Computed values

According to PBEsol, Ta incorporated on the Nb sublattice (12-fold site) in Nb<sub>5</sub>Te<sub>4</sub> (No. 87) (1 in 15) has an electronic DOS in a window of about ±0.4 eV centered on the Fermi energy of 0.617 states/eV per atom.